First-principles data

Sr0.625Ca0.375V3O7 [Pnma], random alloy | r2SCAN+U | formation energy: -2.71 eV per atom
(103)-oriented HoRh2Ge2 surface [I4/mmm, no. 139], Rh termination above Ge | r2SCAN | tensile surface stress averaged over directions: 0.0 N/m
CaNbF7 [P21/m], (010) surface, ending in F over F and CaNbF3, from the bulk band edges | HSE06 | electron affinity: 4.51 eV
diamond-cubic carbon, diffusion of interstitial Au, charge state +1 | HSE06 | migration barrier (in all three dimensions): 5.07 eV